Calculated properties

DFT-HSE06 predicts that the Zr_Al–Zr_Al complex in AlN (aluminum nitride) (charge -1, spin 1/2, about Cs symmetry, nucleus: Al with 4 N at 1.83 to 1.90 Å, 3.25 Å from the atom with the most spin, mean of 2 alike) (remark: the isotropic part lacks core polarization) has a ²⁷Al isotropic hyperfine coupling constant of 19.2 MHz and a ²⁷Al anisotropic hyperfine constant b (A∥ = a + 2b) of 1.17 MHz.